formula & space group & system & method & remark & result \\
\hline
HfTi3Si2Ge2 & Pm & - & revPBE & - & D(E) averaged from about 0.2 eV below to about 0.2 eV above EF 0.310 states/eV per atom \\
CuGaO₂ & P4mm & - & LDA & - & D(E) averaged from about 0.2 eV below to about 0.2 eV above EF 0.351 states/eV per atom; average Fermi velocity 5.226 10⁵ m/s \\
B1 LuN & - & +1.6% isotropic strain within the (001) plane & WC & - & D(E) averaged from about 0.2 eV below to about 0.2 eV above EF 0.038 states/eV per atom \\
Ba2TaSnO6 & P4/mmm & +1.2% biaxial strain in the (001) plane & WC & doubtful & D(E) averaged from about 0.2 eV below to about 0.2 eV above EF 0.096 states/eV per atom \\
TiV₂ & Fd-3m & +0.75% [111] uniaxial strain & MS2 & - & D(E) averaged from about 0.2 eV below to about 0.2 eV above EF 2.687 states/eV per atom \\
CuCoAl₂ & P4/mmm & at the lattice parameters of TiCoAl₂ & WC & - & D(E) averaged from about 0.2 eV below to about 0.2 eV above EF 0.660 states/eV per atom; average Fermi velocity 4.162 10⁵ m/s \\
V₆FeNi & Pm-3 & - & MS2 & - & D(E) averaged from about 0.2 eV below to about 0.2 eV above EF 0.759 states/eV per atom \\
CaLaTi₂O₆ & Fm-3m & - & optB88-vdW & - & D(E) averaged from about 0.2 eV below to about 0.2 eV above EF 0.271 states/eV per atom \\